DFT results

formula	system	method	remark	shortest Si–Cl bond length [Å]	maximum bond distance r<sub>max</sub>(Si–Cl) [Å]	adsorbate–surface Si–Ge bond length [Å]	vertical position with respect to the top non-H surface atom prior to adsorption [Å]
unpassivated germanium (100) in the p(2×2) tilted-dimer structure	Si atom (in Cl3Si; bonded to 3 Cl, and to Ge of the surface; one of 2 alike) of the adsorbed product of the step Si2Cl6 → SiCl3* + SiCl3* (SiCl3 = trichlorosilyl), coverage 0.78 per nm²	r2SCAN+rVV10	the product may have lower forms	2.04	2.06	2.37	1.8